Computed values

1. MgIrP (P-62m), As substituting for P (next to 3 Ir and 6 Mg), 11.1% As: SCAN mean density of states in a window of roughly ±0.4 eV centred on EF 0.230 states/eV per atom